one added water molecule (whole or as two hydroxyls) in amorphous InGaZnO4 of low density (5.53 g/cm³) / DFT (r2SCAN) (remark: a learned potential made the glass; not checked against measurements, and a related check on crystals missed) / standard deviation over sites beside voids of the energy as two hydroxyls less that as the whole molecule: 0.22 eV